compound, space group, case, theory, remark, top optical phonon [cm⁻¹]
AuHf, No. 129, -, r2SCAN meta-GGA, without LO-TO splitting, 162
Ag2GeTeO6, R3, on the lattice of Ag2SiTeO6, DFT (PBEsol), without LO-TO splitting, 671
In2Ag2Sb, No. 164, -, BEEF-vdW, doubtful: it relaxed to a cell whose proportions differ from the given one's by over 8%; without LO-TO splitting, 101
PtIrLa, No. 74, -, optB88-vdW, without LO-TO splitting, 195
1T-SnSe2, P-3m1, +2.25% uniaxial strain along [1-100], rVV10, without LO-TO splitting, 215
HfZrRh2As2, P-4m2, -, PBEsol+U, without LO-TO splitting, 238
Sc3Si, No. 194, -, HSE06 hybrid DFT, without LO-TO splitting, 302
NiAsTe, No. 156, -, r2SCAN+rVV10, without LO-TO splitting, 245
Bi2HgInAs2, No. 6, -, r2SCAN meta-GGA, without LO-TO splitting, 151
CaZr2Ir2, I4/mmm, +3% biaxial strain in the (001) plane, HSE06 hybrid DFT, without LO-TO splitting, 234
VNIBr3, No. 2, -, HSE06+D3(BJ), without LO-TO splitting, 1116
NiPt2, I4/mmm, -, HSE06 hybrid DFT, without LO-TO splitting, 243
CuNiRuTa, No. 47, "under biaxial strain of -2.4% in the (001) plane, other dimensions fixed", HSE06 hybrid DFT, without LO-TO splitting, 282
GeVAsO6, P312, -, HSE06 hybrid DFT, without LO-TO splitting, 745
ScAl2CNO, R-3m, -1.5% uniaxial strain along [11-20], DFT (PBEsol), without LO-TO splitting, 714
CsCl-type CsH, Pm-3m, -, HSE06 hybrid DFT, without LO-TO splitting, 314